compound  space group  system  method  remark  result
amorphous HfO2 with 6.7 OH per nm²  -  reaction C3H9OSi* + H2O → C3H10OSi + OH* at a full inhibitor layer of hexamethyldisilazane (bound by SiMe3(NHSiMe3) + H* → SiC3H9* + SiC3H11N; 2.5 per nm²), 1.19 nm² cell, gas at 10 Pa  transition-state theory on r2SCAN+rVV10  this method missed its lab check on layers' densities and losses; one patch of a glass that a learned potential made  activation energy of the reaction from the adsorbed state, from the local Arrhenius slope at 250 °C 0.97 eV; log10 of the pre-exponential factor for the reaction from the adsorbed state in s⁻¹ at 250 °C 12.4; log k (base 10, k in s⁻¹) for the surface reaction from the adsorbed state at 250 °C 3.0; log10 kr (reverse reaction, kr in s⁻¹) at 250 °C 9.6; Ea,des of the gaseous product at 250 °C (Arrhenius) 0.55 eV; log₁₀ of the Arrhenius prefactor for desorption of the gaseous reaction product, in s⁻¹, at 250 °C 17.2
non-crystalline In-Zn oxide of metal composition In:Zn = 1:3  -  Zn atom (bonded to 4 O; 3.56 Å from the defect) at an O vacancy holding two H (charge +2; as one H on metal and a hydroxyl; the missing O was bonded to 3 In and 1 Zn; nearest metals Zn at 2.1 Å, In at 2.1 Å, In at 2.2 Å, In at 2.7 Å and Zn at 2.8 Å)  r2SCAN meta-GGA  not checked against measurements; a learned potential made the glass; without the cell's charged background, about 0.2 eV higher per unit of positive charge; with the core hole its sign may differ  initial-state ΔBE(Zn 1s) vs. the Zn mean in the defect-free film 0.14 eV; initial-state chemical shift of the Zn 1s XPS binding energy from the same atom's defect-free value 0.04 eV
single Hf dopant replacing a host atom 3.6 Å under the Cu(100) surface  -  -  rev-vdW-DF2  -  vertical offset of Hf above the highest atoms of the clean substrate -3.50 angstrom; displacement Δr of Hf from its nominal lattice site 0.06 angstrom; distance from the hafnium atom to its nearest copper neighbor 2.60 angstrom; Bader net atomic charge Q(Hf) 1.36 e; maximum atomic displacement d_max in the host 0.18 angstrom
W(110) (clean surface)  -  reaction HfI4 → HfI3* + I* at a full inhibitor layer of acetic acid (bound by AcOH → C2H3O2* + ½ H2; 7.4 per nm²), surface cell area 1.48 nm²  optB88-vdW//r2SCAN+rVV10  not checked against measurements; from a constrained structure, not a true saddle  apparent barrier (transition state vs. separated reactants) 3.85 eV; activation barrier from the adsorbed state 4.48 eV; ETS(inhibited) − ETS(uninhibited), each at its best site 8.32 eV
Si(111) with one Cl on each top Si atom  -  1.15 nm² supercell  HSE06//r2SCAN+rVV10  -  valence-band maximum (VBM) of the upper half-slab on the absolute vacuum scale -6.25 eV; LUMO level of the upper half of the slab relative to vacuum -4.63 eV
amorphous multicomponent oxide with In, Ga and Zn cations in a mole ratio of 2:1:2  -  In atom (neighbours O at 2.10, 2.12, 2.17, 2.19 and 2.25 Å; nearest metal In at 3.24 Å; 2.22 Å from the defect) at an O vacancy (charge +1; the missing O was bonded to 2 In, 1 Ga and 1 Zn; nearest metals Zn at 1.9 Å, In at 2.2 Å, Ga at 2.4 Å, In at 2.6 Å and Zn at 3.1 Å)  LAK on r2SCAN geometries  not checked against measurements; a learned potential made the glass; it may ionize in a larger cell; the isotropic part lacks core polarization; this form is never the stable one in HSE06  isotropic hyperfine interaction with the indium-115 nucleus 457 MHz; ¹¹⁵In hyperfine interaction along the principal axis of weakest coupling 444 MHz; intermediate-magnitude principal value of the ¹¹⁵In hyperfine tensor 445 MHz; ¹¹⁵In hyperfine coupling tensor principal component (largest in magnitude) 481 MHz
bcc Mo(110) / Pnma Ru2Si(010) junction  -  written bottom/top, 11:2 surface unit cells matched, mismatch strain up to 0.4%, each crystal twisted by 6° from the previous one (close-packed rows)  r2SCAN meta-GGA  this method missed its lab check; an idealized interface; it has moments that may be an artifact  work of adhesion between the lower Mo and the upper Ru₂Si 4.50 J m-2
solid AlF₃  R-3c  etch reaction AlF3(s) + 3 H2(g) → AlH3(g) + 3 HF(g)  ωB97M-V//r2SCAN+rVV10  only r2SCAN+rVV10 has a lab check's verdict  overall reaction energy, normalised to the number of atoms removed 8.31 eV
the reaction Ta(NH2)I* → TaI* + NH2* on N-terminated ε-TaN(10-11)  -  -  rev-vdW-DF2  this method puts whole depositions too far uphill  ΔE of reaction with adsorbates at infinite separation -0.05 eV
amorphous InGaZnO4 (cooled at 270 K/ps)  -  Zn atom (bonded to 4 O; 3.79 Å from the defect) at an O vacancy (charge 0; the missing O was bonded to 2 In and 1 Ga; nearest metals In at 1.7 Å, In at 1.8 Å, Ga at 2.4 Å, Ga at 3.5 Å and In at 3.7 Å)  r2SCAN meta-GGA  not checked against measurements; a learned potential made the glass; includes a lasting rearrangement of the glass; with the core hole its sign may differ  initial-state ΔBE(Zn 1s) vs. the Zn mean in the defect-free film -0.02 eV; initial-state chemical shift of the Zn 1s XPS binding energy from the same atom's defect-free value -0.05 eV
Co1 Si2  Fm3̄m  Ti dissolved, rich conditions defined by equilibrium with the elemental solids or by vacancy formation energies falling to zero, other intermetallic or compound phases disregarded  optB86b-vdW on r2SCAN geometries  the same calculation in r2SCAN missed its lab check; this route is in doubt  equilibrium activation energy for diffusion by the Co vacancy mechanism, relative to its most stable site (Co-rich limit) 6.51 eV; activation energy for Co-vacancy-mediated diffusion at equilibrium under Si-rich conditions, referenced to the most stable site 3.83 eV
single Co adatom on Ta(110) covered by one pseudomorphic W layer  -  -  transition-state theory on PBEsol with r2SCAN+rVV10's prefactor  not checked against measurements; the added element's arrangement is assumed  hop frequency per pathway in the easiest direction at 25 °C 66 s⁻¹; hop frequency per pathway in the easiest direction at 100 °C 8100 s⁻¹; hop frequency per pathway in the easiest direction at 250 °C 1.9e+06 s⁻¹; hop frequency per pathway in the easiest direction at 400 °C 4.1e+07 s⁻¹
MoO₂F(ads) → MoO₂(ads) + F(ads) on the Mo(110) surface  -  -  rev-vdW-DF2  this method missed its lab check  reaction barrier measured from the adsorbed reactant 0.65 eV
abstraction SiF₄(g) + CH₃(g) → SiF₃(g) + CH₃F(g)  -  -  ωB97X-D3(BJ)  -  C–F internuclear separation for the new bond in the second-listed product 1.39 angstrom; second-product Mayer bond order for the newly created C–F bond 0.86; Hirshfeld charge on C in the second product -0.01 e
one added water molecule (whole or as two hydroxyls) in amorphous In-Ga oxide (In:Ga = 2:1)  -  at a site beside a void where it rests at charge 0 as two hydroxyls, with O bonded to Ga at 1.91 Å, In at 2.25 Å, and O bonded to In at 2.09 Å, In at 2.13 Å, Fermi level at the conduction band minimum, against water vapour  HISS  a learned potential made the glass; not checked against measurements, and a related check on crystals missed; without dispersion; one site in one model  energy required to form the defect in charge state 0 -1.09 eV
breaking of the Sn–O bond in the SnO₂ model compound Sn(OH)₃-OSn(OH)₃ by the HO₂⁻ ion (its O–O bond remaining unbroken) under aqueous conditions  -  1 M etchant, 3 more waters treated explicitly, bond from the metal to the incoming group forms first  ωB97M-V/SMD//B3LYP-D4  this method missed its lab check; includes the metal's uptake of water; the metal may hold too few waters; forms with a further bridge, which can be much lower, were left out  electronic energy of the product complex relative to the isolated reactants -176.9 kJ mol⁻¹
gaseous SnMe3(acac)  -  name: (acetylacetonato)trimethyltin  ωB97M-V//ωB97X-D3(BJ)  not checked against measurements  vertical IE 8.41 eV; adiabatic ionization energy 7.48 eV; AEA 0.19 eV; first VDE of the corresponding monoanion 0.63 eV
wurtzite ZnO  P6₃mc  complex formed by N replacing O and a Zn vacancy defect, charge -2, spin 1/2, about Cs symmetry, nucleus: O with 4 Zn at 1.95 to 1.99 Å, 3.26 Å from the atom with the most spin, mean of 2 alike  DD-PBE0 on HSE06 geometries  -  ¹⁷O isotropic hyperfine coupling constant 2.40 MHz; ¹⁷O dipolar hyperfine coupling T (A∥ = a_iso + 2T) -0.16 MHz; electric quadrupole interaction constant eQV_zz/h of O-17 0.51 MHz; spin density integrated over the atom's Voronoi cell -0.002 electrons
Cl at the Σ5 (001) twist grain boundary in fcc Rh  -  one solute atom per 0.72 nm²  RPBE  only its sign in r2SCAN was checked against measurements  free-surface minus interface segregation energy per solute atom (Rice-Wang, negative = embrittling), with the solute at its as-cleaved surface site -3.15 eV
α-GaN  -  In replacing Ga, uncharged defects at 1E20/cm3, mean over crystal directions  HSE06 (partly with r2SCAN force constants) + T-matrix and Boltzmann transport  the same calculation in r2SCAN missed its lab check  κL at 200 K 227 W/mK; κL at 400 K 115 W/mK; κL at 600 K 79.2 W/mK
the reaction Ru(hfac)* + H* → Ru* + Hhfac* on Ru(0001)  -  Hhfac: hexafluoroacetylacetone (enol), hfac: hexafluoroacetylacetonate  harmonic transition-state theory on rev-vdW-DF2  this method missed its lab check on barriers; the saddle is only one stage's, and another may be higher; the barrier may be far too high, as the path may not begin at the reactant's lowest pose; DFT didn't follow the whole path  log₁₀(k1/s⁻¹), forward step, per site with θ = 1 for each adsorbed reactant, T = 200 °C -5.1; log₁₀(k1/s⁻¹), forward step, per site with θ = 1 for each adsorbed reactant, T = 300 °C -1.7; log₁₀(k1/s⁻¹), forward step, per site with θ = 1 for each adsorbed reactant, T = 400 °C 0.6; log10 of the reverse rate coefficient in s⁻¹ per surface site at 300 °C, for unit coverages of the reacting species 2.0
amorphous multicomponent oxide with In, Ga and Zn cations in a mole ratio of 5:1:3  -  O atom (bonded to 2 In and 2 Zn; 3.04 Å from the defect) at an O vacancy (charge +2; the missing O was bonded to 3 In; nearest metals In at 2.3 Å, In at 2.6 Å, In at 2.6 Å, Zn at 2.9 Å and In at 2.9 Å)  r2SCAN meta-GGA  such values missed their lab check; a learned potential made the glass  ¹⁷O QCC (C_Q) 3.34 MHz; EFG tensor asymmetry 0.35
SiI₃ surface species on a Mo₃Si(110) slab with silicon termination  -  -  RPBE//rev-vdW-DF2  the same calculation in rev-vdW-DF2 missed its lab check  ΔEf (vs. HI(g), SiH₄(g), H₂(g)) -2.88 eV
Cl on O's site in amorphous In-Ga-Zn oxide (In:Ga:Zn = 1:3:2)  -  at an O site originally bonded to Ga at 1.82 Å, Ga at 1.88 Å, Zn at 1.94 Å, Fermi level at the conduction band minimum, against ½Cl2 and ½O2  HSE06 hybrid DFT  a learned potential made the glass; not checked against measurements; one site in one model; the ion has left its site, so it's more like an interstitial near a neutral vacancy  energy required to form the defect in charge state -1 2.95 eV
(101)-oriented α-cristobalite SiO₂ with a single-silanol surface concentration of 4.9 × 10¹⁴ cm⁻²  -  O atom (in a molecule with no bond to the surface; bonded to H and O; accepting an H bond from O) of intact adsorbed H2O2, adsorption density 0.61 nm⁻²  r2SCAN ΔSCF on r2SCAN+rVV10 geometries  its lab check passed, but had no case like this; less sure, as electrons probably drifted into a level that the hole pulls down  O 1s XPS binding energy referred to the vacuum level of the surface before adsorption and calibrated to a single measured peak 540.87 eV; oxygen 1s core-electron binding energy shift (ΔCEBE) from the same level in the substrate 2.90 eV; final-state relaxation term in BE(O 1s) − BE(substrate O 1s) 0.54 eV
transition state for the gas-phase addition reaction MoO₂F₂ + HCHO → Mo(HCOO)(OH)F₂  -  singlet channel, step 2 out of 2  ωB97X-D3(BJ)  -  length of the H–C bond that is cleaved in the reaction 1.46 angstrom; Mayer bond index of the H-C bond that the reaction cleaves 0.49; hydrogen–oxygen distance for the bond that the reaction forms 1.33 angstrom; Mayer bond order of the new H–O bond made by the reaction 0.43; carbon–oxygen distance for the bond that the reaction forms 1.33 angstrom; Mayer bond order of the new C–O bond made by the reaction 1.04
non-crystalline Ga-Zn oxide of metal composition Ga:Zn = 1:5  -  Zn atom (neighbours O at 1.93, 1.94, 1.94 and 2.13 Å; nearest metal Zn at 2.87 Å; 7.24 Å from the defect) at an O vacancy holding one H (charge 0; as H on metal; the missing O was bonded to 1 Ga and 2 Zn; nearest metals Zn at 1.8 Å, Zn at 2.1 Å, Zn at 2.7 Å, Zn at 2.8 Å and Ga at 2.8 Å)  r2SCAN meta-GGA  a learned potential made the glass; the structure isn't a minimum in HSE06; this form is never the stable one in HSE06  s-orbital spin population in the atom's PAW sphere 0.002 electrons; p-orbital spin population in the atom's PAW sphere 0.003 electrons; d-projected spin population within the atomic PAW sphere 0.003 electrons
polar o-ZrO₂ with 3.12% of the cations replaced by Ca and 1.56% of the O sites left vacant as compensation  -  (001) layer strained biaxially by -2%, random alloy modelled by a single Zr₃₁CaO₆₃ SQS, no domain walls, long axis as 1 and polarization direction as 3, fluorite taken as the nonpolar reference  r2SCAN meta-GGA  not checked against measurements; functionals disagree widely  piezoelectric stress coefficient e33 -0.62 C/m2
aluminum (111) surface, bare before adsorption, with 1.2 × 10¹⁴ N atoms/cm² adsorbed  -  reaction 1/2 N2(g) → N(surface), 0.83 nm² supercell  RPBE//r2SCAN+rVV10  r2SCAN+rVV10 missed its lab check; a rebuilt layer, which a real surface needn't reach  average ΔE of reaction over the coverage range from zero to the present coverage -0.58 eV
perovskite SrHfO3 with 1 Al for Hf and 1 Nb for Hf in 8 formula units  -  lowest arrangement found, stress-free, space group P-1  r2SCAN+rVV10  not checked against measurements  mean Al–X distance (X = bonded atom) 1.961 angstrom; minimum first-shell bond length R_min of Al 1.932 angstrom; effective number of neighbours coordinating aluminum 5.9; greatest distance of any Al atom from its ideal site 0.00 angstrom; greatest distance of any O atom from its ideal site 0.50 angstrom
dissociation of adsorbed CH₃C into adsorbed CH₃ and C on Si/Ti-terminated C54 TiSi₂(131) (a < b < c setting)  -  -  r2SCAN+rVV10//rev-vdW-DF2  not checked against measurements; the surface itself rearranges  ΔE of reaction with adsorbates at infinite separation 0.48 eV
Rh interstitial in a-Al₂O₃  -  q = +1, EF = Eg/2 above the VBM, average of the lowest-energy sites of all cells  DD-PBE0 on r2SCAN geometries  not checked against measurements; a learned potential made the glass  E_sol vs. isolated Rh atom -2.24 eV